We ran hybrid DFT (HSE06) on Vac_Te[0] (site 2 of 2) in Ga2MgSe2Te2 (P1) (35-atom simulation cell, with respect to the elemental phases) (remark: doubtful: it includes the strain energy of another functional's geometry) and found that its defect formation energy is 2.37 eV.